Calculated properties

* WPt6In (P4/mmm): OFR2 density of states N(E) averaged over approximately EF ± 0.4 eV 0.647 states/eV per atom
* Sn2AgSb3 (#9), neutral antimony vacancy (VSb) (site 3 of 3), 36-atom cell: r2SCAN density of states N(E) averaged over approximately EF ± 0.4 eV 0.213 states/eV per atom
* La6P5S (C2/m), neutral La vacancy (site 2 of 2), 36-atom cell: PBEsol density of states N(E) averaged over approximately EF ± 0.4 eV 0.243 states/eV per atom
* Sc4S3 (#65), neutral sulfur vacancy (VS) (site 1 of 2), 28-atom cell: HISS density of states N(E) averaged over approximately EF ± 0.4 eV 0.458 states/eV per atom
* NiSe (nickel selenide) (#164): MS1 density of states N(E) averaged over approximately EF ± 0.4 eV 0.805 states/eV per atom
* Zn2NiRh (#123), neutral antisite nickel on the zinc sublattice (NiZn), 32-atom cell: r2SCAN+rVV10 density of states N(E) averaged over approximately EF ± 0.4 eV 0.443 states/eV per atom, spin polarization near EF -23.41 %, total spin moment ms of the cell 2.238 Bohr magnetons, largest on-site spin moment 0.963 Bohr magnetons
* GaPd3 (#194): HSE06 density of states N(E) averaged over approximately EF ± 0.4 eV 0.465 states/eV per atom, second-order elastic constant C11 203.0 GPa, second-order elastic constant C12 153.5 GPa, second-order elastic constant C13 131.6 GPa, second-order elastic constant C33 267.1 GPa, second-order elastic constant C44 -15.34 GPa
* Zr2HfSe3Te3 (#156), neutral tellurium vacancy (VTe) (site 2 of 3), 36-atom cell: HSE12s density of states N(E) averaged over approximately EF ± 0.4 eV 0.227 states/eV per atom
* Al2Pt4ScY (#187), nickel dopant on an aluminum site (NiAl), 1 in 8: PBEsol density of states N(E) averaged over approximately EF ± 0.4 eV 0.518 states/eV per atom
* shandite-type Sn2Co3Se2, neutral cobalt vacancy (VCo), 28-atom cell: r2SCAN density of states N(E) averaged over approximately EF ± 0.4 eV 0.398 states/eV per atom, spin polarization near EF -17.72 %, largest on-site spin moment 1.532 Bohr magnetons
* NiCu2Co2 (#12): optB88-vdW+SOC density of states N(E) averaged over approximately EF ± 0.4 eV 1.024 states/eV per atom, largest on-site spin moment 1.603 Bohr magnetons, max. abs. orbital moment on a single atom 0.092 Bohr magnetons
* Ru2WV3 (#65): optPBE-vdW density of states N(E) averaged over approximately EF ± 0.4 eV 1.016 states/eV per atom
* Mo5WTa2N8 (#156), bismuth dopant on a molybdenum site (BiMo) (site 2 of 5), 5% Bi: HSE06 density of states N(E) averaged over approximately EF ± 0.4 eV 0.299 states/eV per atom
* Pt3Mg2Si (#166): LDA density of states N(E) averaged over approximately EF ± 0.4 eV 0.265 states/eV per atom
* GaNi6Ta (#187), neutral oxygen in an interstitial position (O_i), 24-atom cell: optB88-vdW density of states N(E) averaged over approximately EF ± 0.4 eV 0.576 states/eV per atom
* GaAgPtMg (#216): HSE06 (remark: doubtful) density of states N(E) averaged over approximately EF ± 0.4 eV 0.278 states/eV per atom
* IrTi2Si2 (#12), manganese dopant on an iridium site (MnIr), 1 in 6: vdW-DF3-opt1 density of states N(E) averaged over approximately EF ± 0.4 eV 0.660 states/eV per atom
* MgTi2Pd4Zn (R-3m), neutral Pd vacancy (14-fold site), 32-atom cell: r2SCAN+SOC density of states N(E) averaged over approximately EF ± 0.4 eV 0.759 states/eV per atom
* VTaB2 (#6): TPSS density of states N(E) averaged over approximately EF ± 0.4 eV 0.282 states/eV per atom
* Co5W (#189): r2SCAN density of states N(E) averaged over approximately EF ± 0.4 eV 0.966 states/eV per atom, spin polarization near EF -36.80 %, largest on-site spin moment 1.558 Bohr magnetons
* VNb4Si3 (#15), neutral silicon vacancy (Vac_Si) (next to 8 Nb and 2 Si), 32-atom cell: HSE06 density of states N(E) averaged over approximately EF ± 0.4 eV 0.432 states/eV per atom
* nine-layer rhombohedral barium ruthenate, lead dopant on a ruthenium site (PbRu) (site 2 of 2), 1 in 6: HSE06 density of states N(E) averaged over approximately EF ± 0.4 eV 0.438 states/eV per atom
* GaRu2Ni2Y4 (#8): HSEsol density of states N(E) averaged over approximately EF ± 0.4 eV 0.504 states/eV per atom
* La2H5 (#141): BLYP density of states N(E) averaged over approximately EF ± 0.4 eV 0.211 states/eV per atom
* Ga3InRh4Ca2 (#21), barium dopant on a calcium site (BaCa), 1 in 6: r2SCAN+SOC density of states N(E) averaged over approximately EF ± 0.4 eV 0.401 states/eV per atom
* Al9Ni5Co (#146): r2SCAN density of states N(E) averaged over approximately EF ± 0.4 eV 0.324 states/eV per atom, E_mix (ref. Co2Al3 and Ni2Al3, both P-3m1) -5.361 meV atom⁻¹
* Sr2In7Ge (P-4m2): HSE06 density of states N(E) averaged over approximately EF ± 0.4 eV 0.275 states/eV per atom
* Sn2InPd8 (#71), neutral antisite palladium on the tin sublattice (PdSn), 33-atom cell: HSE06 density of states N(E) averaged over approximately EF ± 0.4 eV 0.299 states/eV per atom
* GaIn3Sb4 (#5): r2SCAN density of states N(E) averaged over approximately EF ± 0.4 eV 0.400 states/eV per atom
* SnAg2Mg (#123), lead dopant on a tin site (PbSn), 1 in 8: rVV10 density of states N(E) averaged over approximately EF ± 0.4 eV 0.308 states/eV per atom
* anticotunnite magnesium silicide, tin dopant on a silicon site (SnSi), 1 in 16: HSE06 density of states N(E) averaged over approximately EF ± 0.4 eV 0.145 states/eV per atom
* W2V2CN3 (#42), phosphorus dopant on a nitrogen site (P_N) (next to 4 V and 2 W), 1 in 9: HSEsol density of states N(E) averaged over approximately EF ± 0.4 eV 0.164 states/eV per atom